{"formula": "thallium bismuth chloride (TlBiCl6)", "sg": "#149", "xc": "rVV10", "elastic stiffness c13 [GPa]": 4.54, "elastic stiffness c33 [GPa]": 18.41, "elastic stiffness c44 [GPa]": 3.54, "ν_H": 0.313}
{"formula": "calcium copper manganese germanide (CaCuMnGe2)", "sg": "#119", "xc": "DFT-PBEsol", "elastic stiffness c13 [GPa]": 62.00, "elastic stiffness c33 [GPa]": 148.0, "elastic stiffness c44 [GPa]": 50.69, "largest on-site spin moment [Bohr magnetons]": 2.934, "ν_H": 0.262, "longitudinal wave speed c_L in a polycrystal [km s⁻¹]": 4.931}
{"formula": "cesium rubidium strontium arsenide (CsRbSr2As2)", "sg": "#99", "xc": "DFT-PBEsol", "elastic stiffness c13 [GPa]": 13.89, "elastic stiffness c33 [GPa]": 33.23, "elastic stiffness c44 [GPa]": 2.90, "ν_H": 0.332, "longitudinal wave speed c_L in a polycrystal [km s⁻¹]": 2.726, "aggregate shear-wave velocity V_S [km s⁻¹]": 1.368}
{"formula": "Cs2RhClBr5", "sg": "I4mm", "xc": "DFT-r2SCAN", "elastic stiffness c13 [GPa]": 9.52, "elastic stiffness c33 [GPa]": 15.14, "elastic stiffness c44 [GPa]": 7.47, "largest on-site spin moment [Bohr magnetons]": 0.549, "ν_H": 0.310, "longitudinal wave speed c_L in a polycrystal [km s⁻¹]": 2.062}
{"formula": "nickel copper arsenide (NiCuAs2)", "sg": "#164", "xc": "DFT-HSE06", "elastic stiffness c13 [GPa]": 65.98, "elastic stiffness c33 [GPa]": 175.8, "elastic stiffness c44 [GPa]": 31.57, "ν_H": 0.393, "longitudinal wave speed c_L in a polycrystal [km s⁻¹]": 4.438, "aggregate shear-wave velocity V_S [km s⁻¹]": 1.861}
{"formula": "TaPdZn2", "sg": "P4/mmm", "xc": "DFT-PBEsol", "elastic stiffness c13 [GPa]": 160.3, "elastic stiffness c33 [GPa]": 168.4, "elastic stiffness c44 [GPa]": 114.3, "direction-averaged ω_p [eV]": 5.362, "ω_p (basal plane) [eV]": 5.462, "c-axis unscreened plasma energy [eV]": 5.157}
{"formula": "Ba2ScLiO4", "sg": "P4/mmm", "xc": "DFT (LDA)", "elastic stiffness c13 [GPa]": 33.98, "elastic stiffness c33 [GPa]": 157.1, "elastic stiffness c44 [GPa]": 5.11, "ν_H": 0.359}
{"formula": "LuLiSSe", "sg": "#166", "xc": "DFT-PBEsol", "elastic stiffness c13 [GPa]": 43.93, "elastic stiffness c33 [GPa]": 82.94, "elastic stiffness c44 [GPa]": 34.45, "ν_H": 0.351, "longitudinal wave speed c_L in a polycrystal [km s⁻¹]": 3.747, "aggregate shear-wave velocity V_S [km s⁻¹]": 1.796}